First-principles data

A Tc-for-Ti substitution in rutile TiO₂ (P4₂/mnm, tetragonal) (N↑ − N↓ equivalent to 3 μB at q = 0 and 2 μB at q = -1) was studied in DFT-r2SCAN (remark: one charge would lose its carrier to a band; depends on the cell's size; from an extrapolated curve; such barriers missed their lab check, and real ones can be far lower), where its classical capture barrier from the configuration-coordinate curves (electron capture at charge 0) equals 0.16 eV and its Marcus capture barrier (electron capture at charge 0) equals 0.17 eV. Within HISS, a Bi-for-Al substitution in rhombohedral perovskite LaAlO₃ (N↑ − N↓ equivalent to 0 μB at q = +2 and 1 μB at q = +1) (remark: one charge is never the lowest (negative U); such barriers missed their lab check, and real ones can be far lower) is found to have a classical capture barrier from the configuration-coordinate curves (electron capture at charge +2) of 0.10 eV, a Marcus capture barrier (electron capture at charge +2) of 0.13 eV, a classical capture barrier from the configuration-coordinate curves (hole capture at charge +1) of 1.21 eV and a Marcus capture barrier (hole capture at charge +1) of 0.84 eV. A Pt-for-Zr substitution in monoclinic ZrO₂ (N↑ − N↓ equivalent to 0 μB at q = 0 and 1 μB at q = -1) was studied in DFT-r2SCAN (remark: one charge is never the lowest (negative U); the host also self-traps holes; such barriers missed their lab check, and real ones can be far lower), where its classical capture barrier from the configuration-coordinate curves (hole capture at charge -1) equals 0.42 eV and its Marcus capture barrier (hole capture at charge -1) equals 0.43 eV. A vacancy of Ge next to interstitial Li in diamond-cubic Ge (Fd-3m) (net spin 1 μB at charge -2 and 0 μB at charge -3) was studied in DFT-r2SCAN (remark: less sure for a partly filled level; the carrier changes its orbital on the way; depends on the cell's size; from an extrapolated curve; such barriers missed their lab check, and real ones can be far lower), where its classical capture barrier from the configuration-coordinate curves (hole capture at charge -3) equals 1.37 eV. Within HISS, a Ta-for-Ga substitution in GaAs (N↑ − N↓ equivalent to 1 μB at q = +1 and 2 μB at q = 0) (remark: such barriers missed their lab check, and real ones can be far lower) is found to have a classical capture barrier from the configuration-coordinate curves (electron capture at charge +1) of 2.33 eV, a Marcus capture barrier (electron capture at charge +1) of 2.27 eV, a classical capture barrier from the configuration-coordinate curves (hole capture at charge 0) of 0.67 eV and a Marcus capture barrier (hole capture at charge 0) of 0.63 eV. Within DFT-r2SCAN, an interstitial Ru atom in 4H-SiC (N↑ − N↓ equivalent to 0 μB at q = 0 and 1 μB at q = -1) (remark: one charge is never the lowest (negative U); from an extrapolated curve; such barriers missed their lab check, and real ones can be far lower) is found to have a classical capture barrier from the configuration-coordinate curves (electron capture at charge 0) of 0.01 eV. Within HISS, a C-for-O substitution in HfZrO₄ (Pc, monoclinic) (O position, neighbour shell 2 Hf + 2 Zr averaging 2.19 Å, spin moment 0 μB at q = +4, 1 μB at q = +3, metastable at q = +4) (remark: it has rearranged away from the named sites; from an extrapolated curve; such barriers missed their lab check, and real ones can be far lower) is found to have a classical capture barrier from the configuration-coordinate curves (electron capture at charge +4) of 0.77 eV. Substitutional Sb complexed with substitutional Te in Si (N↑ − N↓ equivalent to 0 μB at q = +1 and 1 μB at q = 0) was studied in HISS (remark: it has rearranged away from the named sites; depends on the cell's size; from an extrapolated curve; such barriers missed their lab check, and real ones can be far lower), where its classical capture barrier from the configuration-coordinate curves (electron capture at charge +1) equals 0.02 eV. Within HISS, an Ir-for-In substitution in bixbyite In₂O₃ (Ia3̄, cubic) (indium site having 6 oxygen neighbours, mean distance 2.18 Å, excess of spin-up over spin-down worth 1 μB at charge +1 and 0 μB at charge 0) (remark: the carrier changes its orbital on the way; such barriers missed their lab check, and real ones can be far lower) is found to have a classical capture barrier from the configuration-coordinate curves (electron capture at charge +1) of 0.01 eV and a Marcus capture barrier (electron capture at charge +1) of 0.01 eV. Within DFT-r2SCAN, a Mn-for-Ga substitution complexed with a Sn-for-Ga substitution in GaN (N↑ − N↓ equivalent to 4 μB at q = +1 and 5 μB at q = 0) (remark: such barriers missed their lab check, and real ones can be far lower) is found to have a classical capture barrier from the configuration-coordinate curves (electron capture at charge +1) of 0.19 eV, a Marcus capture barrier (electron capture at charge +1) of 0.22 eV and a Marcus capture barrier (hole capture at charge 0) of 0.08 eV. Within HISS, O on N's site in h-BN (P63/mmc) (net spin 0 μB at charge +1 and 1 μB at charge 0) (remark: the carrier changes its orbital on the way; from an extrapolated curve; such barriers missed their lab check, and real ones can be far lower) is found to have a classical capture barrier from the configuration-coordinate curves (electron capture at charge +1) of 0.03 eV, a Marcus capture barrier (electron capture at charge +1) of 0.05 eV and a Marcus capture barrier (hole capture at charge 0) of 2.48 eV. Within DD-r2SCAN, a N-for-O substitution complexed with a Ga vacancy in beta-Ga₂O₃ (C2/m, monoclinic) (Ga site with 4 O neighbours at a mean 1.84 Å and O site with 3 Ga neighbours at a mean 1.87 Å, magnetic moment 2 μ_B at q = 0 and 1 μ_B at q = -1) (remark: one charge is never the lowest (negative U); the host also self-traps holes; from an extrapolated curve; such barriers missed their lab check, and real ones can be far lower) is found to have a classical capture barrier from the configuration-coordinate curves (hole capture at charge -1) of 0.98 eV. A Re-for-In substitution in InP (N↑ − N↓ equivalent to 1 μB at q = +1 and 0 μB at q = 0) was studied in DD-r2SCAN (remark: such barriers missed their lab check, and real ones can be far lower), where its classical capture barrier from the configuration-coordinate curves (electron capture at charge +1) equals 1.39 eV, its Marcus capture barrier (electron capture at charge +1) equals 1.57 eV and its Marcus capture barrier (hole capture at charge 0) equals 0.67 eV. Within DFT-HSE06, Si on Al's site next to a vacancy of N in wurtzite AlN (P63mc) (net spin 0 μB at charge -2 and 1 μB at charge -3) (remark: one charge is never the lowest (negative U); one vibration describes it poorly; such barriers missed their lab check, and real ones can be far lower) is found to have a classical capture barrier from the configuration-coordinate curves (electron capture at charge -2) of 0.15 eV and a Marcus capture barrier (electron capture at charge -2) of 0.09 eV. Within DFT-HSE06, an Ag-for-Ti substitution in tetragonal SrTiO₃ (I4/mcm, tetragonal) (N↑ − N↓ equivalent to 1 μB at q = -2 and 0 μB at q = -3) (remark: depends on the cell's size; may include a distortion of the host itself; from an extrapolated curve; such barriers missed their lab check, and real ones can be far lower) is found to have a classical capture barrier from the configuration-coordinate curves (hole capture at charge -3) of 0.31 eV. Within DD-r2SCAN, a Sc-for-Hf substitution complexed with an O vacancy in monoclinic HfO₂ (3-fold Hf-coordinated O site, mean distance 2.08 Å, total magnetic moment 0 μB for q = +1 and 1 μB for q = 0, metastable configuration for q = 0) (remark: the host also self-traps holes; such barriers missed their lab check, and real ones can be far lower) is found to have a classical capture barrier from the configuration-coordinate curves (hole capture at charge 0) of 2.35 eV and a Marcus capture barrier (hole capture at charge 0) of 1.93 eV. Within DFT-r2SCAN, an Ag-for-Sn substitution in rutile SnO₂ (P4₂/mnm, tetragonal) (N↑ − N↓ equivalent to 1 μB at q = 0 and 2 μB at q = -1) (remark: from an extrapolated curve; such barriers missed their lab check, and real ones can be far lower) is found to have a classical capture barrier from the configuration-coordinate curves (hole capture at charge -1) of 0.02 eV. A N-for-O substitution in C-type Sc₂O₃ (N↑ − N↓ equivalent to 1 μB at q = +2 and 0 μB at q = +1) was studied in DFT-r2SCAN (remark: such barriers missed their lab check, and real ones can be far lower), where its classical capture barrier from the configuration-coordinate curves (electron capture at charge +2) equals 1.20 eV, its Marcus capture barrier (electron capture at charge +2) equals 0.94 eV, its classical capture barrier from the configuration-coordinate curves (hole capture at charge +1) equals 0.00 eV and its Marcus capture barrier (hole capture at charge +1) equals 0.00 eV. Within DFT-HSE06, a Fe-for-Si substitution in sinoite (Si₂N₂O) (N↑ − N↓ equivalent to 3 μB at q = +1 and 4 μB at q = 0) (remark: the spin is unsure; such barriers missed their lab check, and real ones can be far lower) is found to have a classical capture barrier from the configuration-coordinate curves (hole capture at charge 0) of 0.08 eV. Within HISS, P on Si's site next to P on Si's site in α-quartz SiO2 (P3221) (net spin 0 μB at charge +2 and 1 μB at charge +1) (remark: one charge is never the lowest (negative U); the pair isn't bound at some charges; one vibration describes it poorly; such barriers missed their lab check, and real ones can be far lower) is found to have a classical capture barrier from the configuration-coordinate curves (hole capture at charge +1) of 0.27 eV. Al on the As site in AlAs (N↑ − N↓ equivalent to 2 μB at q = +2 and 3 μB at q = +1) was studied in DFT-HSE06 (remark: one charge is never the lowest (negative U); such barriers missed their lab check, and real ones can be far lower), where its classical capture barrier from the configuration-coordinate curves (hole capture at charge +1) equals 0.10 eV. Within DFT-HSE06, a C-for-La substitution in A-La₂O₃ (net magnetization 1 μB (q = -2), 2 μB (q = -3), metastable geometry for q = -2) (remark: one charge is never the lowest (negative U); the same atoms are lower as another defect; the carrier changes its orbital on the way; one vibration describes it poorly; the host also self-traps holes; from an extrapolated curve; such barriers missed their lab check, and real ones can be far lower) is found to have a classical capture barrier from the configuration-coordinate curves (hole capture at charge -3) of 1.51 eV. Within HISS, a vacancy of Ge in α-quartz GeO2 (P3121) (net spin 0 μB at charge 0 and 1 μB at charge -1, in a metastable form at charge 0) (remark: a lower electronic state was found; it has rearranged away from the named sites; one charge is never the lowest (negative U); one vibration describes it poorly; the carrier changes its orbital on the way; from an extrapolated curve; such barriers missed their lab check, and real ones can be far lower) is found to have a classical capture barrier from the configuration-coordinate curves (electron capture at charge 0) of 1.05 eV, a Marcus capture barrier (electron capture at charge 0) of 0.20 eV and a Marcus capture barrier (hole capture at charge -1) of 0.06 eV. A C-for-Si substitution in β-Si₃N₄ (N↑ − N↓ equivalent to 1 μB at q = -1 and 0 μB at q = -2) was studied in DFT-r2SCAN (remark: one charge is never the lowest (negative U); from an extrapolated curve; such barriers missed their lab check, and real ones can be far lower), where its classical capture barrier from the configuration-coordinate curves (hole capture at charge -2) equals 0.63 eV. A Bi-for-B substitution in zinc-blende BAs (N↑ − N↓ equivalent to 0 μB at q = +2 and 1 μB at q = +1) was studied in DFT-HSE06 (remark: such barriers missed their lab check, and real ones can be far lower), where its classical capture barrier from the configuration-coordinate curves (hole capture at charge +1) equals 0.93 eV and its Marcus capture barrier (hole capture at charge +1) equals 0.91 eV. N on O's site in cubic Y2O3 (Ia-3) (net spin 0 μB at charge +1 and 1 μB at charge 0) was studied in DFT-HSE06 (remark: one charge is never the lowest (negative U); the spin is unsure; a lower electronic state was found; the carrier changes its orbital on the way; one vibration describes it poorly; the host also self-traps holes; such barriers missed their lab check, and real ones can be far lower), where its classical capture barrier from the configuration-coordinate curves (hole capture at charge 0) equals 0.15 eV. Within DFT-r2SCAN, a Pd-for-Mg substitution in MgO (N↑ − N↓ equivalent to 1 μB at q = +1 and 2 μB at q = 0) (remark: the carrier changes its orbital on the way; from an extrapolated curve; such barriers missed their lab check, and real ones can be far lower) is found to have a classical capture barrier from the configuration-coordinate curves (hole capture at charge 0) of 0.03 eV. In on Zn's site next to interstitial H in wurtzite ZnO (P63mc) (net spin 1 μB at charge +1 and 0 μB at charge 0, in a metastable form at charge +1) was studied in DFT-r2SCAN (remark: one charge is never the lowest (negative U); the pair isn't bound at some charges; such barriers missed their lab check, and real ones can be far lower), where its classical capture barrier from the configuration-coordinate curves (electron capture at charge +1) equals 0.00 eV, its Marcus capture barrier (electron capture at charge +1) equals 0.01 eV, its classical capture barrier from the configuration-coordinate curves (hole capture at charge 0) equals 0.01 eV and its Marcus capture barrier (hole capture at charge 0) equals 0.02 eV. A Cr-for-Zn substitution in sphalerite (ZnS) (N↑ − N↓ equivalent to 4 μB at q = 0 and 5 μB at q = -1) was studied in DFT-HSE06 (remark: such barriers missed their lab check, and real ones can be far lower), where its classical capture barrier from the configuration-coordinate curves (electron capture at charge 0) equals 0.14 eV and its Marcus capture barrier (electron capture at charge 0) equals 0.14 eV.